Al3B(0001) surface (space group R-3m) was studied in r2SCAN meta-GGA, where its γ_surf equals 1.0 J/m^2.
Within r2SCAN meta-GGA, Ba4Pb3Ti4Nb4O24(001) surface (space group P-42m) is found to have a γ_surf of 0.9 J/m^2.
Within r2SCAN+rVV10, Li2PbSiTe4(100) surface (space group I-42m) is found to have a γ_surf of 0.3 J/m^2.
SiB4CP4(01-18) surface (space group R3m) was studied in r2SCAN meta-GGA (remark: may be polar), where its γ_surf equals 2.5 J/m^2.
Within r2SCAN+rVV10, SnMoO2S2(01-13) surface (space group P3m1) (remark: may be polar) is found to have a γ_surf of 1.2 J/m^2.
The (001) surface of Tl2Ni2O7 (space group C2) (no spin) was studied in r2SCAN+U, where its γ_surf equals 1.4 J/m^2.
Within r2SCAN meta-GGA, CuZnS2(01-18) surface (space group R3m) is found to have a γ_surf of 0.5 J/m^2.
GaGe2Si2As(110) surface (space group P2_12_12_1) was studied in r2SCAN meta-GGA (remark: may be polar), where its γ_surf equals 1.1 J/m^2.